DFT results

- RhNi3 (space group Pmmn), (100) surface, 8.2 Å film: DFT-PBEsol E_vac − EF 5.2 eV